HgZn3S4 [P3m1] (+1% equibiaxial strain in (10-10)) was studied in MACE-MPA-0 (machine-learned potential), where its energy relative to the unstrained structure equals 1.450 meV per atom and its average in-plane stress (σxx + σyy)/2 (tensile > 0) equals 1.059 GPa.

Within DFT-r2SCAN, Ag2PbSnS4 [C2/m] (in the unit cell of Ag2PbGeS4) is found to have a computed band gap Eg of 0.00 eV.